Calculated properties

Crystal; Case; Functional; Remark; Order of magnitude (log10) of the per-second rate of the lowest-barrier hop from H on metal to hydroxyl at 100 °C, charge +1; Order of magnitude (log10) of the per-second rate of the lowest-barrier hop from H on metal to hydroxyl at 250 °C, charge +1; Order of magnitude (log10) of the per-second rate of the lowest-barrier hop from H on metal to hydroxyl at 400 °C, charge +1
hydrogen substituting for oxygen (H_O) in a-InGaZnO4 at a low density of 4.75 g/cm³; mean across sites; r2SCAN + transition-state theory; "a learned potential made the glass; not checked against measurements"; -1.2; 2.9; 5.3